Calculated properties

glassy InGaZnO4, O atom (bonded to 2 Ga and 1 Zn at 1.79 to 1.96 Å), defect-free quenched configuration #1
functional: r2SCAN with semicore states
remark: such values missed their lab check; a learned potential made the glass
¹⁷O QCC (C_Q): 4.94 MHz